DFT results

## sapphire (aluminium oxide), (F_O–V_Al) defect complex, charge -1, spin 1/2, about C1 symmetry, nucleus: O with 3 Al at 1.87 to 1.94 Å, with the most spin
PBEsol on HSE06 geometries results
isotropic ¹⁷O hyperfine coupling a: -26.9 MHz
axial ¹⁷O hyperfine coupling b (A∥ = a + 2b): -86.1 MHz
quadrupole coupling eQVzz/h of ¹⁷O: -8.02 MHz
net spin on the atom (in its Voronoi cell): 0.560 electrons

## anatase titania (I41/amd, #141), Cu_Ti, charge 0, spin 3/2, about C2v symmetry, nucleus: O with 2 Ti at 1.90 to 1.94 Å and 1 Cu at 1.99 Å, 1.99 Å from the atom with the most spin, mean of 2 alike
DD-PBE0 on HSE06 geometries results
remark: a lower, rearranged state exists
isotropic ¹⁷O hyperfine coupling a: -20.5 MHz
axial ¹⁷O hyperfine coupling b (A∥ = a + 2b): -6.68 MHz
quadrupole coupling eQVzz/h of ¹⁷O: -3.84 MHz
net spin on the atom (in its Voronoi cell): 0.130 electrons